First-principles data

OH-terminated amorphous Al2O3 (7.2 OH nm⁻²), reaction O-H* + MoF6 → O-MoF5* + HF at a full inhibitor layer of ethanol (bound by EtOH + OH* → C2H5O* + H2O; 5.4 per nm²), 1.11 nm² cell, gas at 10 Pa by transition-state theory on optB88-vdW//r2SCAN+rVV10 (remark: not checked against measurements; from a constrained structure, not a true saddle; one patch of a glass that a learned potential made; the slab has a lower form; with estimated vibrations) -> log10 of the net rate per site in s⁻¹ at 250 °C, for this reaction in the absence of competing ones -1.1, log10 of the net rate per site in s⁻¹ at 400 °C, for this reaction in the absence of competing ones -1.1, log10 of the net rate per site in s⁻¹ at 550 °C, for this reaction in the absence of competing ones -1.0